DFT (r2SCAN) gives Zn at the Mo(110)/TiN(001) coincidence interface (substituting for Mo 1.0 Å from the interface plane, one solute atom per 0.84 nm², matched at 12:10 surface cells, rotated by 26.2°, TiN strained by -1.9% and -4.1%) (remark: not checked against measurements; an idealized interface, with no sites tried inside the TiN) an energy of the segregated solute minus that of the solute on a substitutional site in bulk Mo of -0.24 eV.
r2SCAN+rVV10 gives a single S adatom on the Os(0001) surface a shortest distance to an Os atom at the most stable adsorption site of 2.34 Å, an adatom height at the lowest-energy site, relative to the outermost atom of the clean surface of 1.71 Å, a Bader charge at the lowest-energy site of -0.48 e, an absolute Hirshfeld spin moment of the adatom at its most stable site of 0.00 μB and a hcp-hollow energy minus fcc-hollow energy of -0.068 eV.
DFT (r2SCAN) gives the N-Zr pair (N_O–Zr_Si) in α-quartz silicon dioxide (space group P3₂21, No. 154) (in its lowest form at each charge) (remark: not checked against measurements) a (2+/+) double donor level above the valence band of 0.73 eV.
harmonic transition-state theory on RPBE//rev-vdW-DF2 gives the reaction HF* → F* + H* on Al/Cu-terminated η2-CuAl(001) (axes b < c < a) a 200 °C forward rate constant, log10(k/s⁻¹) of 12.7, a 300 °C forward rate constant, log10(k/s⁻¹) of 12.7, a 400 °C forward rate constant, log10(k/s⁻¹) of 12.7, a base-10 logarithm of the per-site reverse rate constant in s⁻¹ at 300 °C and unit coverages of -2.5 and a log10 of the reactive sticking coefficient at 300 °C of -1.0.
rev-vdW-DF2 gives the band of the antisymmetric Mo-O stretch of O bonded to Mo and Ti (one mode per cell) at the reacting site after the step MoO2Cl* → MoO2* + Cl* (earlier: MoO2Cl2 dissociates at its bond to Cl) on clean (101) surface of anatase TiO₂ (1.2 nm² cell) (remark: the product may have lower forms) an average length of the stretching bonds of 1.809 Å.
RPBE gives one adsorbed Al atom on a (100)-oriented Cu substrate compressed by 1.5% along both in-plane directions (remark: not checked against measurements) an E_d (hopping, easiest direction) of 0.479 eV and an exchange-mechanism migration barrier of the adatom at the surface of 0.639 eV.
DFT (r2SCAN) gives O-deficient site (V_O) with added H close to the a-Al₂O₃/a-SiO₂ interface (0.5 Å into the amorphous SiO2 from interface 1) (remark: one site in one model; a metastable level in HSE06; the defect moves or rebonds away from this site; includes a wider rearrangement of the stack; an unsure charge correction; the same calculation in HSE06 missed its lab check) a thermodynamic transition level ε(+1/0) relative to the valence band maximum of amorphous Al₂O₃ of 3.82 eV.
PBEsol ΔSCF on r2SCAN+rVV10 geometries predicts that a C atom (in C7H11HfN; bonded to H, 2 C and Hf; one of 5 alike) of the adsorbed product of the step O-H* + O-Hf(C5H5)(NMe2)2* → (O)2Hf(C5H5)(NMe2)* + HNMe2 (earlier: HfCp(NMe2)3 binds at O-H and loses NMe2 as HNMe2) on monoclinic ZrO₂(001) hydroxylated to 7.5 bridged OH groups/nm² (coverage 0.93 per nm²) (remark: not checked against measurements; the product may have lower forms) has a C 1s chemical shift ΔE_b against C with H, 2 C and Hf neighbours in HfCp(NMe2)3 vapour of -0.28 eV.
LAK on r2SCAN geometries gives 4H-SiC (space group P6₃mc) with 1.56% of the C atoms replaced by Mg (7.6×10²⁰ cm⁻³) (periodic array of neutral dopants, site beside 4 Si (hexagonal), at the undoped r2SCAN lattice, site symmetry m, no spin-orbit coupling) (remark: not checked against measurements; another form is close in energy, and other methods may prefer it) a calculated lowest min.-spin in-gap IB mean energy, E − E_VBM of 1.64 eV, a calculated lowest minority-spin in-gap impurity band, lower edge relative to the valence band maximum of 1.50 eV, a calculated maximum energy of the lowest minority-spin defect band in the gap above the valence band edge of 1.70 eV, an occupancy f of the lowest minority-spin impurity band (IB) in the gap of 100 %, a fraction on Mg of the lowest minority-spin impurity band in the gap of 1 % and a weight of the lowest minority-spin in-gap impurity band on the atoms neighboring Mg of 30 %.
rev-vdW-DF2 predicts that the decomposition of TaBr₅* to TaBr₄* + Br* over aluminum-terminated Al₃Ta(110) with preadsorbed hydrogen (17.2 atoms/nm²) (1.4 nm² cell) (remark: this method missed its lab check on clean surfaces' barriers; the surface itself rearranges; the layer rearranges into a higher form than its reference, and a lower one may exist; it may split as it lands; the saddle has no imaginary mode on a rigid slab; the search may have missed a lower arrangement of the layer; may include a further rebuilding of the surface; the saddle is mainly another motion than the bond's breaking) has an activation barrier relative to the adsorbed reactant of 0.22 eV.
DFT (r2SCAN) predicts that an O atom (bonded to 3 Ga; 2.95 Å from the defect) at an O vacancy (charge +2; the missing O was bonded to 1 In and 2 Ga; nearest metals Ga at 2.4 Å, Ga at 2.6 Å, In at 2.6 Å, In at 3.0 Å and Ga at 3.1 Å) in a-InGaO (In:Ga = 1:5) (remark: not checked against measurements; a learned potential made the glass; includes a lasting rearrangement of the glass; without the cell's charged background, about 0.2 eV higher per unit of positive charge; with the core hole its sign may differ) has a ΔE_B(O 1s, initial state) with respect to the pristine-film O average of -0.04 eV and an initial-state O 1s core-level binding energy shift relative to the same atom in the defect-free structure of 0.13 eV.
PBEsol on r2SCAN geometries predicts that vacancy-mediated Ir diffusion in molybdenum phosphide (MoP) (space group P6̄m2, No. 187) (on Mo's site, paired with a vacancy of Mo, rich limits set by the pure elements or spontaneous vacancies, ignoring other compounds) (remark: the same calculation in r2SCAN missed its lab check; a structure wasn't relaxed in its final electronic state; a saddle isn't fully relaxed; an upper bound; diffusion in real samples may be far faster) has a Q with thermal equilibrium vacancies (Mo-rich limit) of 6.17 eV and a Q with thermal equilibrium vacancies (P-rich limit) of 4.65 eV.
DFT (PBEsol) predicts that O atoms dispersed at random in the lattice interstices of Al₃Ni₂ (space group P3̄m1, No. 164) (6.0 per 100 lattice sites, begun near sites of Ni, with those atoms pushed between the sites instead) (remark: not fully relaxed) has a shortest O–O distance of 2.72 Å, a shortest O–Ni distance of 2.96 Å, a shortest O–Al distance of 1.71 Å, a shortest Ni–Ni distance of 2.60 Å, a shortest Ni–Al distance of 2.32 Å and a shortest Al–Al distance of 2.62 Å.
r2SCAN with semicore states gives an O atom (bonded to 1 In and 2 Ga at 1.82 to 2.14 Å) in a-InGaO (In:Ga = 3:1) (defect-free, quenched sample 5) (remark: such values missed their lab check; a learned potential made the glass) a C_Q(¹⁷O) of 5.70 MHz.
DFT (r2SCAN) predicts that substitutional La on the Si site (La_Si) in dinickel silicide (Ni₂Si) (space group Pnma, No. 62) has a La Bader charge of 1.02 e, a magnetic moment on the La atom of 0 μB, a relaxation volume of 20.0 Å3, a shortest La-Ni interatomic distance of 2.50 Å and a shortest La-Si interatomic distance of 3.16 Å.
ωB97M-V//ωB97X-D3(BJ) gives gaseous Sc(OiPr)2 (name: diisopropoxoscandium) (remark: not checked against measurements) an adiabatic ionisation energy of 5.52 eV.
r2SCAN on HSE06 geometries gives substitutional Zn on the Ge site (Zn_Ge) in tetragonal germanium oxide (charge -1, spin 1/2, about D2h symmetry, nucleus: Ge with 6 O at 1.84 to 1.93 Å, 2.87 Å from the atom with the most spin, mean of 2 alike) (remark: the isotropic part lacks core polarization) an isotropic component of the germanium-73 hyperfine tensor of 10.4 MHz and a ⁷³Ge axial hyperfine parameter b (defined by A∥ = a + 2b) of -0.13 MHz.
RPBE ΔSCF on r2SCAN+rVV10 geometries gives an N atom (in C8H24N4Ta; bonded to 2 C and Ta, and to Ni of the surface) of reacted Ta(NMe2)5 (split into C8H24N4Ta (on Ni and Si) and C2H6N (on Ni and Si)) on bare Pnma-NiSi(010) (shortest cell edge along b) (coverage 0.44 per nm²) (remark: its lab check passed, but had no case like this; the thin slab distorts; the surface is metastable, as it has a lower form; other products may be lower) a N 1s core-level binding energy (CLBE, Fermi-level reference, aligned to one measured peak) of 399.26 eV.
binary-encounter-Bethe (BEB) theory on G0W0 levels//ωB97X-D3(BJ) predicts that gaseous SnEt2Cl2 (name: dichlorodiethyltin) (remark: not checked against measurements) has an E(σ_max) for electron-impact ionization of 68 eV.
HISS gives N on O's site with added H near the interface of amorphous Al2O3 on amorphous InGaZnO4 (0.6 Å into the amorphous InGaZnO4 from interface 2) (remark: one site in one model; a metastable level in HSE06; the passivant doesn't stay bonded at the defect; the same calculation in HSE06 missed its lab check) a thermodynamic transition level ε(+2/+1) relative to the valence band maximum of amorphous InGaZnO₄ of 2.48 eV and a thermodynamic transition level ε(+1/0) relative to the valence band maximum of amorphous InGaZnO₄ of 1.44 eV.
PBE0-D3(BJ)//ωB97X-D3(BJ) predicts that cleavage of the TeH–NiPr₂ bond in gas-phase TeH(NiPr₂) (remark: not checked against measurements) has a bond dissociation energy at 0 K of 1.57 eV.
rev-vdW-DF2//r2SCAN+rVV10 gives the etch step O3(g) → O (on 3 Ta) + O2 (near the surface, with no covalent bond to it) (O3 breaking its O-O bond) on θ-TaN(0001) with Ta termination, bare (0.89 nm² cell) (remark: not checked against measurements; its electronic state is in doubt; the surface is metastable, as it has a lower form) a ΔE_rxn (separated reactants → product) of -6.96 eV.
DFT (r2SCAN) gives a Ga atom (bonded to 4 O; 3.73 Å from the defect) at an O vacancy (charge 0; the missing O was bonded to 2 Ga and 1 Zn; nearest metals Ga at 1.5 Å, Ga at 1.7 Å, Ga at 3.5 Å, Ga at 3.6 Å and Zn at 3.6 Å) in amorphous Ga-Zn oxide (Ga:Zn = 1:1) (remark: such values missed their lab check; a learned potential made the glass; includes a lasting rearrangement of the glass) a C_Q(⁷¹Ga) of 13.9 MHz and a quadrupolar asymmetry of 0.35.
LC-ωPBE-D3(BJ)/SMD//B3LYP-D4 predicts that H₂SO₄ attack on an In(OH)₂(H₂O)-PH₂ cluster representing InP with In–P bond rupture in aqueous medium (3 further explicit waters, etchant at 1 mol/L, its parts already together, a path on which the metal first binds the new group) (remark: this method missed its lab check; the metal has fewer neighbors than in many solids, so may react far more easily than its film; the metal may hold too few waters; ωB97M-V's barriers on metals are below measured ones) has an activation free energy at 25 °C (largest rise from the reactants or any earlier minimum, on or off the pathway) of 69.1 kJ mol⁻¹ and a common logarithm of the transition-state theory (TST) rate per bond per second with 1 molar pre-associated etchant at 25 °C of 0.7.